DFT results

| compound | space group | system | functional | calculated widest gap in the density of states around EF [eV] | calculated HOMO-LUMO energy gap ΔEHL [eV] |
|---|---|---|---|---|---|
| hexagonal MoSeTe | P-6m2, #187 | Nb_Mo (next to 6 Se), sublattice concentration 1/8 | vdW-DF-C09 | 0.419 | 0.000 |
| monoclinic YScAl2N4 | P2/m, #10 | - | HSE06 | 1.724 | 1.724 |
| HfZrO4 | P-4m2 | neutral Hf-on-Zr antisite, 48-atom cell | HSE06@PBE | 6.329 | 6.329 |
| rhombohedral SnSb2Se2Te2 | R3m, #160 | As_Te (site 2 of 2), sublattice concentration 1/8 | PBE | 0.313 | 0.000 |